Computed values

MGGAC gives a Zn-on-In substitution in indium telluride (InTe) (space group Fm-3m) (1 out of 16) a near-Fermi-level density of states (DOS, window half-width ≈ 0.4 eV) of 0.403 states/eV per atom.
LDA predicts that a neutral Rh-on-Co antisite in intermetallic Rh$_{2}$CoAl$_{4}$ (space group P4/mmm) (28-atom cell, chemical potentials of the pure elements) (remark: doubtful: it includes the strain energy of another functional's geometry) has a formation energy of -0.99 eV.